DFT results

Calculations on Mg₃TiAg₄ [P4/mmm] (using the Mg₃ScAg₄ cell parameters) with r²SCAN+D3(BJ)-ATM yield a density of states within about 0.2 eV of the Fermi energy of 0.581 states/eV per atom. With GGA-PBEsol, we obtain for LiMgPtBi [F4̄3m] a lowest optical-branch frequency at the BZ center (negative for an imaginary mode) of 80.08 cm⁻¹. Calculations on Ag₂CaSnS₄ [I4̄2m] with SevenNet-0+D3(BJ) (machine-learned potential) (remark: doubtful: it relaxed to a cell whose proportions differ from the given one's by over 8%; without LO-TO splitting) yield a highest optical phonon frequency at Γ of 325 cm⁻¹. Calculations on Mg₂CdZnTe₄ [Cm] (+0.75% uniaxial deformation along [010]) with DD-RSH-CAM yield a calculated bandgap energy of 2.7 eV. With r²SCAN, we obtain for Cd₂Mg₅Se₇ [R3m] an elastic modulus C13 of 33.48 GPa, an elastic modulus C33 of 82.93 GPa, an elastic modulus C44 of 14.62 GPa, a Hill-averaged Poisson ratio of 0.348, a polycrystalline longitudinal sound velocity of 4.285 km/s and a transverse elastic wave velocity in the polycrystal of 2.067 km/s. With DD-PBE0, we obtain for Na2Pb2Se3 [C2/m] a calculated Eg^dir of 2.186 eV. With WC, we obtain for Co₄Ti₃Al [Im3̄m] a calculated bandgap energy of 0.0 eV. Calculations on Ra₂Zn₄AsP₃ [Amm2] with GGA-PBEsol yield an average volume per atom of 22 A^3/atom.